Formula, System, Functional, Remark, Result
substitutional Al on W sites at the (112)[1-10] symmetric tilt grain boundary of C11b-WSi2, one solute atom per 0.82 nm², RPBE, not checked against measurements, "minimum segregation energy over all sites, relative to a substitutional site in bulk WSi2 (negative if bound) -1.47 eV"
C substituting for Si at the coincidence interface of tetragonal WSi2(110) with Ti-terminated TiN(111), "substituting on the most compressed Si site, one solute atom per 0.71 nm², matched at 4:9 surface cells, rotated by 0.2°, TiN strained by 1.2% and 0.4%", DFT-r2SCAN, "not checked against measurements; an idealized interface, with no sites tried inside the TiN", energy change on moving the solute from a substitutional site in bulk WSi2 to the segregation site -1.58 eV
W substituting for Si at the coincidence interface of tetragonal WSi2(110) with Ta-terminated WC-type TaN(0001), "one antisite atom per 0.71 nm², matched at 4:9 surface cells, rotated by 0.2°, TaN strained by 3.1% and 2.3%", RPBE, "not checked against measurements; an idealized interface, with no sites tried inside the TaN", "minimum segregation energy over all sites, relative to a substitutional site in bulk WSi2 (negative if bound) -2.89 eV"
Cl substituting for W at the coincidence interface of tetragonal WSi2(110) with Si-terminated 3C-SiC(111), "substituting on the most open W site, one solute atom per 0.71 nm², matched at 4:9 surface cells, rotated by 0.2°, SiC strained by -1.7% and -2.5%", DFT-r2SCAN, "not checked against measurements; an idealized interface, with no sites tried inside the SiC; the solute relaxes over 1 Å off that site", energy change on moving the solute from a substitutional site in bulk WSi2 to the segregation site -4.03 eV